DFT results

LDA on r2SCAN+rVV10 geometries gives a ferroelectric Pca2_1 Hf0.5Zr0.5O2(001) film sandwiched between Ta-terminated TaN(111) electrodes under short-circuit conditions (8 cation planes thick, ordered alloy, rock-salt TaN strained to fit the film, abrupt single-domain model, polarization counted from cubic fluorite, with 1/2 O removed and 1/2 N added for each outermost cation at its top interface, polarized toward the top interface) (remark: not checked against measurements; an electrode reconstructed; an electrode reconstructed in the reference capacitor; includes any change in the interface's reconstruction) an energy change from the stoichiometric interface (relative to O2 and N2 at 0 K, uncorrected) of 2.10 eV per O replaced. LDA on r2SCAN+rVV10 geometries predicts that a shorted capacitor of polar (Pca21) Hf0.5Zr0.5O2 (001) between RuAl(110) electrodes (8 cation planes thick, ordered alloy, CsCl-type RuAl strained to fit the film, abrupt single-domain model, polarization counted from cubic fluorite, with 1/2 O removed and 1/2 F added for each outermost cation at its top interface, polarized away from the top interface) (remark: not checked against measurements; includes any change in the interface's reconstruction) has an energy change from the stoichiometric interface (relative to O2 and F2 at 0 K, uncorrected) of 0.37 eV per O replaced. PBEsol with a finer k-mesh on r2SCAN+rVV10 geometries gives a shorted capacitor of polar (Pca21) Hf0.5Zr0.5O2 (111) between Pt(111) electrodes (6 cation planes thick, ordered alloy, fcc Pt strained to fit the film, abrupt single-domain model, polarization counted from cubic fluorite, with 1/2 O removed and 1/2 N added for each outermost cation at its top interface, polarized toward the top interface) (remark: not checked against measurements; an electrode reconstructed; an energy is sensitive to the k-mesh; an electrode reconstructed in the reference capacitor; includes any change in the interface's reconstruction) an energy change from the stoichiometric interface (relative to O2 and N2 at 0 K, uncorrected) of 3.14 eV per O replaced. RPBE on r2SCAN+rVV10 geometries predicts that a shorted capacitor of polar (Pca21) ZrO2 (001) between Ti-ended TiN(111) electrodes (8 cation planes thick, rock-salt TiN strained to fit the film, abrupt single-domain model, polarization counted from cubic fluorite, with 1/2 O removed and 1/2 N added for each outermost cation at its top interface, polarized away from the top interface) (remark: not checked against measurements; includes any change in the interface's reconstruction) has an energy change from the stoichiometric interface (relative to O2 and N2 at 0 K, uncorrected) of 1.95 eV per O replaced.